Compound & Space group & Case & Method & Result \\
\hline
(110)-oriented cubic MgSc$_2$Ir surface & Fm$\bar{3}$m & 9.4 Å film & v2-sregTM & density of states within about 0.2 eV of the Fermi level 0.994 states/eV per atom \\
tetragonal BaYB$_{12}$ & P4/mmm & neutral B vacancy defect (v$_{\mathrm{B}}$) (site 1 of 3), 28-atom cell & WC & density of states within about 0.4 eV of the Fermi level 0.181 states/eV per atom \\
monoclinic Ca$_2$GdO$_3$ & C2/m & Ta substitutional on Ca (Ta$_{\mathrm{Ca}}$), 1 in 8 & HSE06 & density of states within about 0.4 eV of the Fermi level 0.076 states/eV per atom; spin polarisation near the Fermi level 14.78 %; net spin moment of the cell 0.996 μB; largest spin moment on one atom 7.111 μB \\
Ru2CuAl6 & C2/m & (100) surface, 4.2 Å film & r²SCAN & surface energy 1.64 J/m2 \\